{"formula": "GaSCl", "sg": "R3m", "xc": "rev-vdW-DF2", "remark": "without LO-TO splitting", "highest-frequency Γ mode without LO–TO splitting [1/cm]": 413}